compound & symmetry & case & method & remark & ⁹¹Zr dipolar hyperfine term T (A∥ = a$_{iso}$ + 2T) [MHz] \\
\hline
monoclinic ZrO2 & P21/c & Al on Zr's site next to N on O's site, charge +3, spin 1/2, on the O site with 3 Zr at a mean 2.09 Å, about C1 symmetry, nucleus: Zr with 6 O at 2.01 to 2.28 Å and 1 N at 2.86 Å, 2.86 Å from the atom with the most spin & HSE06 & the isotropic part lacks core polarization & -1.93 \\